compound & case & functional & remark & result \\
\hline
H interstitial defect in a low-density amorphous InGaZnO$_4$ network (5.24 g cm⁻³) & number of atoms: 168, sample index: 6 & r²SCAN + transition-state theory & a learned potential made the glass; the activation energy is too high, to judge by measurements & log10 of the defect's diffusivity in cm²/s (at 100 °C, Fermi level at the conduction band minimum, with trapping at charge -1) -21.3; log10 of the defect's diffusivity in cm²/s (at 200 °C, Fermi level at the conduction band minimum, with trapping at charge -1) -17.1; log10 of the defect's diffusivity in cm²/s (at 300 °C, Fermi level at the conduction band minimum, with trapping at charge -1) -14.3; log10 of the defect's diffusivity in cm²/s (at 400 °C, Fermi level at the conduction band minimum, with trapping at charge -1) -12.4 \\
H interstitial in an amorphous Ga-Zn mixed oxide (Ga:Zn = 1:1 by moles of metal) & number of atoms: 162, sample index: 8 & HISS + transition-state theory with r²SCAN prefactors & a learned potential made the glass; the activation energy is too high, to judge by measurements & log10 of the defect's diffusivity in cm²/s (charge +1, at 100 °C) -18.9; log10 of the defect's diffusivity in cm²/s (charge +1, at 200 °C) -15.1; log10 of the defect's diffusivity in cm²/s (charge +1, at 300 °C) -12.6; log10 of the defect's diffusivity in cm²/s (charge +1, at 400 °C) -10.9 \\
oxygen vacancy in amorphous In–Ga–Zn–O (In:Ga:Zn = 4:1:1) & number of atoms: 174, sample index: 5 & HSE06 + transition-state theory with r²SCAN prefactors & a learned potential made the glass; not checked against measurements; the highest saddle's energy is only estimated; a lower path may be missing & log10 of the defect's diffusivity in cm²/s (charge +2, at 100 °C) -22.4; log10 of the defect's diffusivity in cm²/s (charge +2, at 200 °C) -17.6; log10 of the defect's diffusivity in cm²/s (charge +2, at 300 °C) -14.6; log10 of the defect's diffusivity in cm²/s (charge +2, at 400 °C) -12.4 \\
H interstitial in an amorphous In-Zn mixed oxide (In:Zn = 2:1 by moles of metal) & mean of the samples & DD-PBE0 + transition-state theory with r²SCAN prefactors & a learned potential made the glass; the activation energy is too high, to judge by measurements & log10 of the defect's diffusivity in cm²/s (at 100 °C, Fermi level at the conduction band minimum, with trapping at charge -1) -18.8; log10 of the defect's diffusivity in cm²/s (at 200 °C, Fermi level at the conduction band minimum, with trapping at charge -1) -15.1; log10 of the defect's diffusivity in cm²/s (at 300 °C, Fermi level at the conduction band minimum, with trapping at charge -1) -12.7; log10 of the defect's diffusivity in cm²/s (at 400 °C, Fermi level at the conduction band minimum, with trapping at charge -1) -11.0 \\
V_O in amorphous In-Ga-O (In:Ga = 1:5 at. ratio) & number of atoms: 180, sample index: 1 & HSE06 + transition-state theory with r²SCAN prefactors & a learned potential made the glass; not checked against measurements & log10 of the defect's diffusivity in cm²/s (charge +2, at 100 °C) -23.1; log10 of the defect's diffusivity in cm²/s (charge +2, at 200 °C) -18.6; log10 of the defect's diffusivity in cm²/s (charge +2, at 300 °C) -15.7; log10 of the defect's diffusivity in cm²/s (charge +2, at 400 °C) -13.6 \\
an O vacancy in amorphous In-Ga-Zn oxide (In:Ga:Zn = 1:4:1) & 174-atom sample no. 7 & HSE06 (relaxed in HSE06) + transition-state theory with r²SCAN prefactors & a learned potential made the glass; not checked against measurements & log10 of the defect's diffusivity in cm²/s (charge +2, at 100 °C) -24.2; log10 of the defect's diffusivity in cm²/s (charge +2, at 200 °C) -19.7; log10 of the defect's diffusivity in cm²/s (charge +2, at 300 °C) -16.7; log10 of the defect's diffusivity in cm²/s (charge +2, at 400 °C) -14.7 \\
an O vacancy in amorphous Ga-Zn oxide (Ga:Zn = 1:5) & 150-atom sample no. 1 & r²SCAN + transition-state theory & a learned potential made the glass; not checked against measurements & log10 of the defect's diffusivity in cm²/s (charge +2, at 100 °C) -21.1; log10 of the defect's diffusivity in cm²/s (charge +2, at 200 °C) -17.0; log10 of the defect's diffusivity in cm²/s (charge +2, at 300 °C) -14.3; log10 of the defect's diffusivity in cm²/s (charge +2, at 400 °C) -12.4 \\
H interstitial in an amorphous Ga-Zn mixed oxide (Ga:Zn = 5:1 by moles of metal) & number of atoms: 174, sample index: 3 & r²SCAN + transition-state theory & a learned potential made the glass; the activation energy is too high, to judge by measurements & log10 of the defect's diffusivity in cm²/s (charge +1, at 100 °C) -18.7; log10 of the defect's diffusivity in cm²/s (charge +1, at 200 °C) -15.0; log10 of the defect's diffusivity in cm²/s (charge +1, at 300 °C) -12.6; log10 of the defect's diffusivity in cm²/s (charge +1, at 400 °C) -10.9 \\
interstitial hydrogen in amorphous indium gallium zinc oxide (In:Ga:Zn = 4:2:3) & mean of the samples & r²SCAN + transition-state theory & a learned potential made the glass; the activation energy is too high, to judge by measurements & log10 of the defect's diffusivity in cm²/s (at 100 °C, Fermi level at the conduction band minimum, with trapping at charge -1) -19.6; log10 of the defect's diffusivity in cm²/s (at 200 °C, Fermi level at the conduction band minimum, with trapping at charge -1) -15.6; log10 of the defect's diffusivity in cm²/s (at 300 °C, Fermi level at the conduction band minimum, with trapping at charge -1) -13.0; log10 of the defect's diffusivity in cm²/s (at 400 °C, Fermi level at the conduction band minimum, with trapping at charge -1) -11.1 \\
interstitial hydrogen in amorphous indium gallium zinc oxide (In:Ga:Zn = 2:1:3) & number of atoms: 162, sample index: 3 & DD-PBE0 + transition-state theory with r²SCAN prefactors & a learned potential made the glass; the activation energy is too high, to judge by measurements & log10 of the defect's diffusivity in cm²/s (charge +1, at 100 °C) -17.6; log10 of the defect's diffusivity in cm²/s (charge +1, at 200 °C) -14.2; log10 of the defect's diffusivity in cm²/s (charge +1, at 300 °C) -11.9; log10 of the defect's diffusivity in cm²/s (charge +1, at 400 °C) -10.3 \\
interstitial hydrogen in amorphous indium gallium zinc oxide (In:Ga:Zn = 1:3:6) & number of atoms: 154, sample index: 7 & HSE06 + transition-state theory with r²SCAN prefactors & a learned potential made the glass; the activation energy is too high, to judge by measurements & log10 of the defect's diffusivity in cm²/s (charge +1, at 100 °C) -16.7; log10 of the defect's diffusivity in cm²/s (charge +1, at 200 °C) -13.4; log10 of the defect's diffusivity in cm²/s (charge +1, at 300 °C) -11.3; log10 of the defect's diffusivity in cm²/s (charge +1, at 400 °C) -9.8 \\
H interstitial in an amorphous In-Zn mixed oxide (In:Zn = 1:1 by moles of metal) & mean of the samples & HSE06 (relaxed in HSE06) + transition-state theory with r²SCAN prefactors & a learned potential made the glass; the activation energy is too high, to judge by measurements & log10 of the defect's diffusivity in cm²/s (charge +1, at 100 °C) -17.4; log10 of the defect's diffusivity in cm²/s (charge +1, at 200 °C) -14.1; log10 of the defect's diffusivity in cm²/s (charge +1, at 300 °C) -11.9; log10 of the defect's diffusivity in cm²/s (charge +1, at 400 °C) -10.4 \\
interstitial hydrogen in amorphous indium gallium zinc oxide (In:Ga:Zn = 2:1:1) & mean of the samples & r²SCAN + transition-state theory & a learned potential made the glass; the activation energy is too high, to judge by measurements & log10 of the defect's diffusivity in cm²/s (at 100 °C, Fermi level at the conduction band minimum, with trapping at charge -1) -18.3; log10 of the defect's diffusivity in cm²/s (at 200 °C, Fermi level at the conduction band minimum, with trapping at charge -1) -14.7; log10 of the defect's diffusivity in cm²/s (at 300 °C, Fermi level at the conduction band minimum, with trapping at charge -1) -12.4; log10 of the defect's diffusivity in cm²/s (at 400 °C, Fermi level at the conduction band minimum, with trapping at charge -1) -10.8 \\
V_O in amorphous Ga-Zn-O (Ga:Zn = 1:2 at. ratio) & number of atoms: 156, sample index: 7 & HISS + transition-state theory with r²SCAN prefactors & a learned potential made the glass; not checked against measurements; corrected for the glass's own relaxation & log10 of the defect's diffusivity in cm²/s (at 100 °C, Fermi level at the conduction band minimum, with trapping at charge 0) -32.0; log10 of the defect's diffusivity in cm²/s (at 200 °C, Fermi level at the conduction band minimum, with trapping at charge 0) -24.8; log10 of the defect's diffusivity in cm²/s (at 300 °C, Fermi level at the conduction band minimum, with trapping at charge 0) -20.2; log10 of the defect's diffusivity in cm²/s (at 400 °C, Fermi level at the conduction band minimum, with trapping at charge 0) -16.9 \\
interstitial hydrogen in amorphous indium gallium zinc oxide (In:Ga:Zn = 10:1:1) & number of atoms: 177, sample index: 1 & HSE06 + transition-state theory with r²SCAN prefactors & a learned potential made the glass; the activation energy is too high, to judge by measurements & log10 of the defect's diffusivity in cm²/s (charge +1, at 100 °C) -23.6; log10 of the defect's diffusivity in cm²/s (charge +1, at 200 °C) -18.7; log10 of the defect's diffusivity in cm²/s (charge +1, at 300 °C) -15.6; log10 of the defect's diffusivity in cm²/s (charge +1, at 400 °C) -13.3 \\
interstitial H in amorphous In-Ga oxide (In:Ga = 1:1) & 180-atom sample no. 4 & HSE06 (relaxed in HSE06) + transition-state theory with r²SCAN prefactors & a learned potential made the glass; the activation energy is too high, to judge by measurements; the highest saddle's energy is only estimated & log10 of the defect's diffusivity in cm²/s (charge +1, at 100 °C) -18.5; log10 of the defect's diffusivity in cm²/s (charge +1, at 200 °C) -14.8; log10 of the defect's diffusivity in cm²/s (charge +1, at 300 °C) -12.4; log10 of the defect's diffusivity in cm²/s (charge +1, at 400 °C) -10.8 \\
oxygen vacancy in amorphous In–Ga–Zn–O (In:Ga:Zn = 3:2:1) & number of atoms: 174, sample index: 1 & HSE06 (relaxed in HSE06) + transition-state theory with r²SCAN prefactors & a learned potential made the glass; not checked against measurements & log10 of the defect's diffusivity in cm²/s (charge +2, at 100 °C) -20.5; log10 of the defect's diffusivity in cm²/s (charge +2, at 200 °C) -16.2; log10 of the defect's diffusivity in cm²/s (charge +2, at 300 °C) -13.4; log10 of the defect's diffusivity in cm²/s (charge +2, at 400 °C) -11.5 \\
oxygen vacancy in amorphous In–Ga–Zn–O (In:Ga:Zn = 1:2:1) & number of atoms: 171, sample index: 5 & HSE06 + transition-state theory with r²SCAN prefactors & a learned potential made the glass; not checked against measurements; corrected for the glass's own relaxation & log10 of the defect's diffusivity in cm²/s (at 100 °C, Fermi level at the conduction band minimum, with trapping at charge 0) -29.3; log10 of the defect's diffusivity in cm²/s (at 200 °C, Fermi level at the conduction band minimum, with trapping at charge 0) -23.2; log10 of the defect's diffusivity in cm²/s (at 300 °C, Fermi level at the conduction band minimum, with trapping at charge 0) -19.2; log10 of the defect's diffusivity in cm²/s (at 400 °C, Fermi level at the conduction band minimum, with trapping at charge 0) -16.4 \\
H interstitial in an amorphous In-Ga mixed oxide (In:Ga = 1:2 by moles of metal) & mean of the samples & r²SCAN + transition-state theory & a learned potential made the glass; the activation energy is too high, to judge by measurements & log10 of the defect's diffusivity in cm²/s (charge +1, at 100 °C) -19.0; log10 of the defect's diffusivity in cm²/s (charge +1, at 200 °C) -15.3; log10 of the defect's diffusivity in cm²/s (charge +1, at 300 °C) -12.9; log10 of the defect's diffusivity in cm²/s (charge +1, at 400 °C) -11.2 \\
interstitial hydrogen in amorphous indium gallium zinc oxide (In:Ga:Zn = 2:3:1) & number of atoms: 174, sample index: 6 & HSE06 (relaxed in HSE06) + transition-state theory with r²SCAN prefactors & a learned potential made the glass; the activation energy is too high, to judge by measurements & log10 of the defect's diffusivity in cm²/s (at 100 °C, Fermi level at the conduction band minimum, with trapping at charge -1) -21.2; log10 of the defect's diffusivity in cm²/s (at 200 °C, Fermi level at the conduction band minimum, with trapping at charge -1) -17.3; log10 of the defect's diffusivity in cm²/s (at 300 °C, Fermi level at the conduction band minimum, with trapping at charge -1) -14.6; log10 of the defect's diffusivity in cm²/s (at 400 °C, Fermi level at the conduction band minimum, with trapping at charge -1) -12.8 \\
oxygen vacancy in amorphous In–Ga–Zn–O (In:Ga:Zn = 1:1:2) & number of atoms: 162, sample index: 1 & HSE06 + transition-state theory with r²SCAN prefactors & a learned potential made the glass; not checked against measurements; corrected for the glass's own relaxation & log10 of the defect's diffusivity in cm²/s (at 100 °C, Fermi level at the conduction band minimum, with trapping at charge 0) -18.9; log10 of the defect's diffusivity in cm²/s (at 200 °C, Fermi level at the conduction band minimum, with trapping at charge 0) -15.1; log10 of the defect's diffusivity in cm²/s (at 300 °C, Fermi level at the conduction band minimum, with trapping at charge 0) -12.8; log10 of the defect's diffusivity in cm²/s (at 400 °C, Fermi level at the conduction band minimum, with trapping at charge 0) -11.3 \\
H interstitial in an amorphous In-Zn mixed oxide (In:Zn = 1:2 by moles of metal) & number of atoms: 156, sample index: 1 & HISS + transition-state theory with r²SCAN prefactors & a learned potential made the glass; the activation energy is too high, to judge by measurements & log10 of the defect's diffusivity in cm²/s (charge +1, at 100 °C) -17.3; log10 of the defect's diffusivity in cm²/s (charge +1, at 200 °C) -13.9; log10 of the defect's diffusivity in cm²/s (charge +1, at 300 °C) -11.7; log10 of the defect's diffusivity in cm²/s (charge +1, at 400 °C) -10.1 \\
V_O in a-Ga$_2$O$_3$ & number of atoms: 180, sample index: 7 & HSE06 + transition-state theory with r²SCAN prefactors & a learned potential made the glass; not checked against measurements; corrected for the glass's own relaxation & log10 of the defect's diffusivity in cm²/s (at 100 °C, Fermi level at the conduction band minimum, with trapping at charge 0) -27.9; log10 of the defect's diffusivity in cm²/s (at 200 °C, Fermi level at the conduction band minimum, with trapping at charge 0) -22.0; log10 of the defect's diffusivity in cm²/s (at 300 °C, Fermi level at the conduction band minimum, with trapping at charge 0) -18.2; log10 of the defect's diffusivity in cm²/s (at 400 °C, Fermi level at the conduction band minimum, with trapping at charge 0) -15.5 \\
interstitial hydrogen in amorphous indium gallium zinc oxide (In:Ga:Zn = 3:1:1) & number of atoms: 168, sample index: 1 & r²SCAN + transition-state theory & a learned potential made the glass; the activation energy is too high, to judge by measurements & log10 of the defect's diffusivity in cm²/s (charge +1, at 100 °C) -18.2; log10 of the defect's diffusivity in cm²/s (charge +1, at 200 °C) -14.6; log10 of the defect's diffusivity in cm²/s (charge +1, at 300 °C) -12.3; log10 of the defect's diffusivity in cm²/s (charge +1, at 400 °C) -10.7 \\